First-principles data

monoclinic LaRh₃B₂ in C2/m
functional: r²SCAN
enthalpy of formation: -0.54 eV/atom

orthorhombic Zr₃Cu₄Ge₄ in Immm
functional: r²SCAN
enthalpy of formation: -0.52 eV/atom

monoclinic InRhV₂O₈ in C2/m
functional: r²SCAN
enthalpy of formation: -2.07 eV/atom

orthorhombic rubidium hydroxide in Pnma
functional: PBE0
enthalpy of formation: -1.30 eV/atom
measured: RbOH (P21/m): formation enthalpy -418.2 kJ/mol (298.15 K)

ZnBeTe2 in Pmc21
functional: HSE
enthalpy of formation: -0.54 eV/atom

hexagonal BaIr₃B₂ in P6/mmm
functional: GGA-PBE
enthalpy of formation: -0.36 eV/atom

RuVN in P3m1
functional: r2SCAN+rVV10
enthalpy of formation: -0.82 eV/atom

Tl3SbS3 in R3m
functional: r2SCAN+rVV10
enthalpy of formation: -0.37 eV/atom

tetragonal BaPtHg in P4/nmm
functional: r²SCAN
enthalpy of formation: -0.64 eV/atom

monoclinic Sr₂SiSe₄ in P2₁/m
functional: r2SCAN+rVV10
enthalpy of formation: -1.62 eV/atom

CuBSeS in Cc
functional: r²SCAN
enthalpy of formation: -0.31 eV/atom

delafossite silver aluminium oxide in R-3m
functional: r2SCAN+rVV10
enthalpy of formation: -2.23 eV/atom